crystal  system  functional  remark  result
Ge-doped GaN (P63mc, 6.25% of N sites substituted, 2.7×10²¹ cm⁻³)  without spin-orbit coupling, periodic arrangement of neutral dopant atoms, undoped bulk r2SCAN cell dimensions  r²SCAN  not checked against measurements; the valence band edge is ill-defined  calculated mean energy of the second-lowest minority-spin Ge p level in the gap (above the valence band edge) 1.70 eV; calculated bottom of the second-lowest minority-spin Ge p level in the gap (above the valence band edge) 1.36 eV; calculated top of the second-lowest minority-spin Ge p level in the gap (above the valence band edge) 2.24 eV; filling of the second-lowest minority-spin Ge p level in the gap 33 %; share on Ge of the second-lowest minority-spin Ge p level in the gap 33 %
4H-SiC(0001), with one H on each top Si atom, after adsorbing 2.0 H per nm²  A = 0.98 nm² per surface cell  r2SCAN+rVV10  a rebuilt layer, which a real surface needn't reach; on the hexagonally stacked one of this polytype's two terraces; this method missed its lab check on level shifts  highest occupied level of the slab's upper half (relative to vacuum) -6.35 eV; lowest unoccupied level of the slab's upper half (relative to vacuum) -3.28 eV